Simulation summary

* otherwise clean Si(001)-2×1, band of the Si-Cl stretch of Cl bonded to Si (mixed with the motion of the slab's own bonds; one mode per cell) at the reacting site before the step Cl* + H* → HCl(g) (at the two atoms of one dimer (Si-Cl and Si-H)), 2.4 nm² cell: GGA-PBEsol harmonic wavenumber 509 cm-1